Calculated properties

[r²SCAN] N diffusion along the coincidence interface of Ru(0001) with Al-terminated α-Al2O3(0001), 3:1 heterointerface supercell, azimuthal angle 30°, misfit strain of -1.6% and -1.6% accommodated in Al2O3 (remark: this method missed its lab check; an idealized interface; some host atoms leave their sites in the lowest form; the cell's two interfaces act on each other across the thin layer): relative stability of the N interstitial (energy above the lowest-energy N state there) = 0.00 eV